Calculated properties

Crystal	System	Theory	Remark	Result
bilayer of MoSiGeN4 (N-Si-N-Mo-N-Ge-N from the bottom) on WSi2N4 in AbBcBbA CaAbAaC stacking	stacking sequence read from the bottom up, capital letters denote anions, lattice-matched by strain	HSE06-D3(BJ) on r2SCAN+rVV10 geometries	not checked against measurements; sensitive to the layer spacing, which this method didn't relax	stacking energy relative to AbBcBbA BcCaCcB 0.22 meV per unit cell
parallel bilayer of MoGe2N4 in AbBcBbA AbBcBbA stacking	site letters run upward through the stack, cations lowercase and anions uppercase	r2SCAN+rVV10	not checked against measurements	stacking energy relative to AbBcBbA BcCaCcB 83.04 meV per unit cell; perpendicular distance between facing atomic planes of neighbouring layers 3.431 Å